{"formula": "orthorhombic RhPt2AlGa", "sg": "No. 65", "case": "1 + 1 superlattice", "xc": "HSE06 hybrid DFT", "remark": "doubtful: it includes the strain energy of another functional's geometry", "enthalpy of formation [eV per atom]": -0.91}
{"formula": "tetragonal MnFe2Ge", "sg": "No. 123", "xc": "PET-OMat-S (machine-learned potential)", "enthalpy of formation [eV per atom]": -0.12}
{"formula": "ZrScAl", "sg": "P3m1", "case": "2 + 2 superlattice", "xc": "revTPSS", "remark": "doubtful: it includes the strain energy of another functional's geometry", "enthalpy of formation [eV per atom]": -0.34}
{"formula": "orthorhombic LiAuSe", "sg": "No. 63", "xc": "TM", "remark": "doubtful: it includes the strain energy of another functional's geometry", "enthalpy of formation [eV per atom]": -0.50}
{"formula": "tetragonal La2Lu2SiGeO", "sg": "No. 107", "case": "1 + 1 superlattice", "xc": "HSE06 hybrid DFT", "enthalpy of formation [eV per atom]": -1.48}
{"formula": "orthorhombic Ca2Ga4SnGe", "sg": "No. 65", "xc": "PET-OMAD-S (machine-learned potential)", "enthalpy of formation [eV per atom]": -0.36}
{"formula": "orthorhombic Hf4Ir3Rh3", "sg": "No. 67", "case": "2 + 2 superlattice", "xc": "GGA-PBEsol", "enthalpy of formation [eV per atom]": -0.75}
{"formula": "tetragonal CdTiAl2", "sg": "No. 123", "xc": "mBEEF", "enthalpy of formation [eV per atom]": -0.27}
{"formula": "Mn6O", "sg": "P-31m", "xc": "r2SCAN meta-GGA", "remark": "doubtful: it includes the strain energy of another functional's geometry", "enthalpy of formation [eV per atom]": 0.21}
{"formula": "orthorhombic InSe", "sg": "No. 58", "xc": "SevenNet-l3i5 (machine-learned potential)", "enthalpy of formation [eV per atom]": -0.48, "experimental value": "InSe (phase not stated): formation enthalpy -28 kcal/mol (298 K)"}
{"formula": "VGe2", "sg": "I4/mmm", "xc": "RPA@r2SCAN", "enthalpy of formation [eV per atom]": -0.12}
{"formula": "monoclinic TiVB2", "sg": "No. 11", "case": "4 + 4 superlattice", "xc": "GGA-PBEsol", "enthalpy of formation [eV per atom]": -0.88}